Computed values

Q: What does DFT-r2SCAN give for the (11-20) surface of scandium aluminum silicide ScAl2Si2 (P-3m1) (film 10.3 angstroms in thickness)?
A: The avg. NN distance rNN is 2.531 Å, the film thickness measured between the outermost atomic centers is 8.588 Å and the separation of the closest pair of atoms is 2.451 Å.

Q: What does DFT-PBEsol give for the (100) surface of scandium tin telluride Sc5SnTe5 (C2/m) (film 12.2 angstroms in thickness)?
A: The vacuum work function is 3.96 eV.

Q: What does r²SCAN-L give for Mo4AlGeC2 (P-6m2)?
A: The N(E) within ~0.4 eV of EF is 0.612 states/eV per atom.

Task: estimate the DFT-HSE06 result for the (110) surface of intermetallic Zr5VRu4 (P4/mmm) (film 9.1 angstroms in thickness) (remark: doubtful).
Answer: vacuum work function 4.21 eV

Q: What does mBEEF give for the (001) surface of Ti2NbIn (Cmcm) (9.4 Å film)?
A: The vacuum work function is 4.36 eV.

Task: estimate the r²SCAN+SOC result for the point defect H_{i}^{0} in intermetallic SrPt3Ga2 (P6/mmm) (36-atom supercell, referenced to the pure elements) (remark: doubtful: it includes the strain energy of another functional's geometry).
Answer: formation energy E_f 0.32 eV

Q: What does DFT-r2SCAN give for the point defect Al_{In} in strontium indium germanide Sr5InGe2 (Fmmm) (1 of 4 replaced)?
A: The lattice parameter a is 11.76 Å, the lattice constant b is 11.77 Å, the c-axis length is 16.25 Å, the doped-site bond distance d_avg, averaged over the 8 nearest neighbours is 3.561 Å and the relative change in volume per atom is -0.410 %.

Q: What does DFT-PBEsol give for the (11-20) surface of Ce2O2S (P-3m1) (film 5.9 angstroms in thickness)?
A: The calculated bandgap is 0.00 eV.